{"compound": "rhombohedral LiNbO3", "space_group": "R3c", "system": "point defect Ca(Li)", "method": "r²SCAN", "remark": "this charge state isn't settled", "distance between Ca and its nearest neighbor O in the 0 charge state [Å]": 2.18, "distance of the Ca atom from the lattice site, charge 0 [Å]": 0.32}
{"compound": "ordered PbZr0.5Ti0.5O3", "space_group": "R3m", "system": "point defect Ca(Zr)", "method": "r²SCAN", "remark": "this charge state isn't settled", "distance between Ca and its nearest neighbor O in the +2 charge state [Å]": 2.19, "distance of the Ca atom from the lattice site, charge +2 [Å]": 0.09, "distance between Ca and its nearest neighbor O in the -2 charge state [Å]": 2.19, "distance of the Ca atom from the lattice site, charge -2 [Å]": 0.08}